DFT-PBE gives a neutral Lu interstitial in YLuTa2O8 (P2) (24-atom cell) (remark: doubtful) a theoretical widest band gap in the vicinity of the Fermi level of 2.226 eV.
DFT (r2SCAN) gives the point defect Sc<sub>Ti</sub> in a sheet of titanium(IV) selenide (25% Sc) a density of electronic states g(E) within roughly 0.4 eV on either side of the Fermi level of 0.308 states/eV per atom.